Task: estimate the DFT-HSE06 result for SrGeO₂(OH)₂ [Cc].
Answer: calculated least direct gap 5.89 eV